DFT results

Crystal & Symmetry & Case & Functional & Remark & ΔE_sub [eV] \\
\hline
Ti4NbAl11 & P4mm & Ta substituting for Nb, 1 in 4 & vdW-DF-C09 & doubtful: it includes the strain energy of another functional's geometry & 0.23 \\
Hf4GeSi & P4/mcc & V substituting for Hf, 1 in 16 & PET-OMat-S (machine-learned potential) & - & 1.06 \\
TiMo3S5Se3 & P3m1 & substitutional phosphorus on the selenium site (P_Se) (site 3 of 3), site fraction 1/9 & HSE06+D3(BJ) & doubtful: it includes the strain energy of another functional's geometry & 1.56 \\
Mn3GeSn2 & P6/mmm & substitutional antimony on the tin site (Sb_Sn), site fraction 1/12 & DFT (LDA) & doubtful: it includes the strain energy of another functional's geometry & 0.07 \\
KTaO3 & C2/m & Hf substituting for Ta, 1 in 6 & PET-OMat-S (machine-learned potential) & - & 0.29 \\
germanium nitride & I41/amd & substitutional copper on the germanium site (Cu_Ge) (4-fold site), site fraction 1/12 & DFT-r2SCAN & - & 4.52 \\
CuZn8 & I4/mmm & substitutional magnesium on the zinc site (Mg_Zn) (next to 2 Cu and 10 Zn), site fraction 1/24 & SevenNet-l3i5 (machine-learned potential) & - & -0.18 \\
CaMg8 & I4/mmm & substitutional lithium on the magnesium site (Li_Mg) (next to 1 Ca and 11 Mg), site fraction 1/24 & optPBE-vdW & - & -0.04 \\